Computed values

La4BiSbO4 (P4/mmm), 1 + 1 superlattice | DFT-r2SCAN (remark: doubtful) | density of states within about 0.4 eV of the Fermi level: 0.170 states/eV per atom
NbMoSe4 (P-6m2, hexagonal) | DFT (LDA) | density of states within about 0.4 eV of the Fermi level: 0.392 states/eV per atom
Lu2PBi (R-3m) | revPBE | density of states within about 0.4 eV of the Fermi level: 0.323 states/eV per atom
Mn2Co2SbAs (P-4m2, tetragonal), 1/1 superlattice | DFT-r2SCAN (remark: doubtful) | density of states within about 0.4 eV of the Fermi level: 0.513 states/eV per atom | spin polarisation near the Fermi level: 67.35 % | largest spin moment on one atom: 3.804 μB
WAlB MAB phase | DFT-PBE | density of states within about 0.4 eV of the Fermi level: 0.210 states/eV per atom
BaSrPt2As2 (P-3m1) | DFT-PBEsol | density of states within about 0.4 eV of the Fermi level: 0.553 states/eV per atom
Ta3Sb (Pm-3n, cubic) | SCAN | density of states within about 0.4 eV of the Fermi level: 0.408 states/eV per atom
FeCoPdNi (Pmmm, orthorhombic) | DFT (LDA) | density of states within about 0.4 eV of the Fermi level: 0.895 states/eV per atom | spin polarisation near the Fermi level: -47.54 % | largest spin moment on one atom: 2.759 μB